Formula & Symmetry & Method & Bulk modulus K [GPa] \\
\hline
K2Au2Se3S & Amm2 & PET-OMat-S (machine-learned potential) & 21 \\